Simulation summary

- BiMnO(PO4) (P21/c), (10-1) surface, ending in O over O, O and BiMn: r2SCAN+U on-site magnetic moment μ of the outermost Mn atoms 4.07 μ_B
- Nb3Te0.5Rh0.5 (Pm-3n, no. 223), random alloy: DFT (r2SCAN) mixing enthalpy ΔH_mix 33.3 meV per atom, regular-solution coefficient of the mixing energy 0.533 eV per shared site, mass per unit volume 9.24 g/cc, (V − V_Vegard)/V_Vegard 0.2 %
- BaPd4B (Pnma), (100) surface, ending in Pd over PdB: DFT (r2SCAN) surface energy γ 1.20 J/m2
- Lu3AlO6 (R-3, no. 148), (11-20) face, outermost layer half a plane of O, subsurface O and 2 Lu and, on the other side, outermost layer half a plane of O, subsurface Lu: DFT (r2SCAN) average surface energy 1.63 J/m2, energy of occupied surface states above the valence band maximum 0.99 eV, energy of the lowest unoccupied surface state below the CBM 2.08 eV, average tensile surface stress (τ11 + τ22)/2 1.1 N/m
- Sc3GaC (Pm-3m, no. 221), (100) face, outermost layer ScGa, subsurface Sc2C: DFT (r2SCAN) WF 3.24 eV
- Cu2ZnSnSe3S (P1, no. 1), aluminum on the zinc site, in the growth limit that most favours this defect: r2SCAN with HSE06 band edges formation energy (EF = Eg/2) 0.51 eV
- InS (Pnnm), self-trapped hole: DFT (r2SCAN) (remark: no self-trapped carrier was found) polaron self-trapping energy 0.00 eV
- CuAl0.75Ga0.25S2 (I-42d), random alloy: DFT (r2SCAN) enthalpy of formation -0.91 eV atom⁻¹
- TcSbO2F8 (P21/c, no. 14), (10-1) face, outermost layer 2 F, subsurface F: r2SCAN+rVV10 energy of occupied surface states above the valence band maximum 0.11 eV, energy of the lowest unoccupied surface state below the CBM 0.55 eV, tensile surface stress τ averaged over in-plane directions 0.1 N/m
- Mg2ZnSeS2 (Cmc21, no. 36), vacancy on the selenium sublattice: r2SCAN with HSE06 band edges ZPL of the conduction-band-to-defect transition (initial charge state +1) 1.95 eV, relaxation energy for electron capture in charge state +1 1.18 eV, ⟨ħω⟩ (e⁻ capture, initial q = +1) 18 meV, HR factor S, lower limit (e⁻ capture, charge state +1) 66.2, classical barrier for electron capture by multiphonon emission at a center of charge +1 0.13 eV, emission peak energy for radiative electron capture in charge state +1 0.77 eV
- Mg6SeS5 (C2/m), Se on S's site, site 4g at 0 0.33 0: r2SCAN with HSE06 band edges ZPL of the conduction-band-to-defect transition (initial charge state +1) 3.32 eV
- wurtzite BP: r2SCAN with HSE06 band edges p-type pinning level above the valence band edge -1.25 eV, n-type pinning energy below the conduction band minimum -0.94 eV
- cubic diamond (C), silicon-arsenic pair (Si_C–As_C): hybrid DFT (HSE06) association energy for (As_C-Si_C)⁺ from As_C⁺ + Si_C⁰ (positive means attraction) -1.95 eV, association energy for (As_C-Si_C)⁻ from As_C⁰ + Si_C⁰ + e⁻ (positive means attraction) -0.63 eV
- K2NaInSb2 (Cmce, no. 64), (130) face, outermost layer K, subsurface Sb, K, NaIn, Sb, K and Sb, from the bulk band edges: hybrid DFT (HSE06) E_vac − E_VBM 3.01 eV
- m-HfO2, fluorine-nitrogen pair (F_i–N_O): hybrid DFT (HSE06) (remark: N_O–F_i(0) can rearrange into a lower defect; N_O–F_i can rearrange into a lower defect; F_i can rearrange into a lower defect) association energy for (N_O-F_i)⁰ from N_O⁺ + F_i⁻ (positive means attraction) 1.48 eV
- andalusite-type Al2GeO5, (101) face, outermost layer O, subsurface O and AlGe: DFT (r2SCAN) calculated surface band gap 4.19 eV